{"formula": "NiIn₄", "sg": "Ccce, No. 68", "xc": "MACE-MPA-0 (machine-learned potential)", "remark": "doubtful: the cell is unstable against strain in DFT", "bulk modulus [GPa]": 41}
{"formula": "YLuSi2O7", "sg": "C2", "xc": "DFT (PBEsol)", "bulk modulus [GPa]": 148}